First-principles data

## non-crystalline In-Ga oxide of metal composition In:Ga = 2:1, nearest metal to an H on metal at an O vacancy holding one H (charge +1)
LAK ΔSCF on r²SCAN geometries results
remark: not checked against measurements; a learned potential made the glass; some sites aren't minima in HSE06; some sites include a lasting rearrangement of the glass
1σ of the Ga 2p CLS (N = 14 sites with Ga as that atom): 0.26 eV